{"formula": "zirconium trialuminide", "sg": "I4/mmm", "case": "(C(i)–V(Al)) defect complex, vacancy on the 4d Al site, in a hole beside the vacant site, D023 structure", "xc": "GGA-PBEsol", "remark": "not checked against measurements", "relative formation energy of C (most stable site = 0) under extreme Al-rich conditions, at which a native defect forms at no energy cost [eV]": 2.11, "relative formation energy of C (most stable site = 0) under extreme Zr-rich conditions, at which a native defect forms at no energy cost [eV]": 1.24, "defect formation energy relative to the lowest-energy C site, with chemical potentials halfway between their extremes [eV]": 1.68}
{"formula": "amorphous In-Zn oxide (In:Zn = 2:1)", "case": "H atom (neighbours In at 1.92 Å (which has 5 O), In at 1.95 Å (4 O); nearest O at 2.67 and 2.70 Å) at an O vacancy holding one H (charge -1; as H on metal; the missing O was bonded to 3 In; nearest metals In at 1.7 Å, In at 1.9 Å, In at 2.2 Å, In at 3.3 Å and In at 3.7 Å)", "xc": "r²SCAN", "remark": "such values missed their lab check, which had only other elements; a learned potential made the glass; it may ionize in a larger cell; metals trap two of the electrons, and in HSE06 such forms are almost never as stable as charge +1", "²H quadrupolar coupling constant (C_Q) [MHz]": -0.032, "quadrupole asymmetry parameter η": 0.86}
{"formula": "Ge/Co(0001) (single adatom)", "xc": "RPBE", "remark": "the same calculation in r2SCAN+rVV10 missed its lab check on barriers", "Ed (hopping, easiest direction) [eV]": 0.025}
{"formula": "bare (100) facet of ZrN", "case": "etch step CF4(g) → CF3 (on 2 Zr) + F (on 1 Zr) (CF4 breaking its C-F bond), lateral cell area of 1.36 nm²", "xc": "r2SCAN+rVV10", "remark": "its electronic state is in doubt", "Bader charge on the reacting Zr atom in the transition state [e]": 2.11, "Bader charge on the reacting C atom in the transition state [e]": 2.30, "Bader charge on the reacting F atom in the transition state [e]": -0.61}
{"formula": "aqueous-phase Ge–O bond scission by F⁻ in the Ge(OH)3-OSiH3 model cluster for the oxide of SiGe", "case": "explicit solvation by 6 further H2O, 1 mol dm⁻³ etchant, by an associative mechanism", "xc": "ωB97M-V/SMD//B3LYP-D4", "remark": "this method missed its lab check", "in vacuo electronic energy contribution to the free energy of activation at 25 °C [kJ mol⁻¹]": 38.6, "ΔΔG‡_solv (continuum model, 25 °C) [kJ mol⁻¹]": 16.2, "zero-point correction to the Gibbs free energy barrier at 25 °C [kJ mol⁻¹]": -3.3, "ΔH_therm contribution to ΔG‡(25 °C) [kJ mol⁻¹]": -2.3, "entropic barrier −TΔS‡ at 25 °C [kJ mol⁻¹]": 4.3}
{"formula": "the reaction Ru(EtCp)2* → Ru(EtCp)* + (EtCp)* on Ru(10-15) precovered with 5.9 NH per nm²", "case": "1.69 nm² cell", "xc": "RPBE//rev-vdW-DF2", "remark": "the layer rearranges into a higher form than its reference, and a lower one may exist; an adsorbate's ring lies on the surface, and has nearly left its metal; an adsorbed state may be short-lived; the barrier may be too high, as the path starts above the reactants' lowest state; the search may have missed a lower arrangement of the layer; the reactant is unbound in this method, so this means little", "reaction barrier measured from the adsorbed reactant [eV]": 0.73}
{"formula": "bare Ni(100) surface", "case": "etch step CF4(g) → CF3 (on 3 Ni) + F (on 2 Ni) (CF4 breaking its C-F bond), lateral cell area of 0.96 nm²", "xc": "transition-state theory on r2SCAN+rVV10", "remark": "not checked against measurements", "log10(rate/s⁻¹) per free site, from the gas at 1 Torr and 25 °C": -16.1, "log10(rate/s⁻¹) per free site, from the gas at 1 Torr and 250 °C": -7.5, "log10(rate/s⁻¹) per free site, from the gas at 1 Torr and 600 °C": -2.7, "log10 of the surface reaction rate constant in s⁻¹ at 25 °C, from the adsorbed state": -9.6, "log10 of the surface reaction rate constant in s⁻¹ at 250 °C, from the adsorbed state": 0.2}
{"formula": "hydroxylated β-Ga2O3(010) surface (5.8 terminal OH nm⁻², 5.8 bridging OH nm⁻²)", "case": "reaction O-H* + GaI3 → O-GaI2* + HI (first ligand exchange), 1.37 nm² slab cell", "xc": "transition-state theory on HSE06-D3(BJ)//r2SCAN+rVV10", "remark": "r2SCAN+rVV10 missed its lab check on barriers; a lower path may exist", "log10 of the surface reaction rate constant in s⁻¹, starting from the adsorbed state, at 100 °C": -7.8, "log10 of the surface reaction rate constant in s⁻¹, starting from the adsorbed state, at 200 °C": -3.5, "log10 of the surface reaction rate constant in s⁻¹, starting from the adsorbed state, at 300 °C": -0.7, "log10 of the surface reaction rate constant in s⁻¹, starting from the adsorbed state, at 400 °C": 1.3}